DFT results

HSE06-D3//r²SCAN+rVV10 gives hexafluoroacetylacetone (enol) adsorbed on amorphous SiO2 with 4.1 F per nm² (0.69 intact molecules per nm²) (remark: not checked against measurements; one small patch, and a learned potential made the glass; the surface is metastable, as it has a lower form) an E_ads (negative for stable adsorption) of -0.73 eV.